crystal	symmetry	case	method	remark	result
PtHg2GaPb2	R-3m, no. 166	Ge-for-Ga substitution (Ge_Ga), on 1 of 4 sublattice sites	r2SCAN	-	density of states N(E) averaged over approximately EF ± 0.4 eV 0.380 states/eV per atom
AgTiGe	-	(10-10)-oriented slab, thickness t ≈ 12 Å (ordered-cell indices), Zn substitution at the outermost Ag sites	WC	-	electron work function 3.8 eV
BiSbI6	R3, no. 146	free-standing 2D crystal, 3-layer slab	PBE+D3	doubtful	hole eff. mass (directional harmonic avg.) 5.561 m0
Mn2FeGe	Ama2, no. 40	(100) face, film 6.2 angstroms in thickness	PBE	-	electron work function 4.6 eV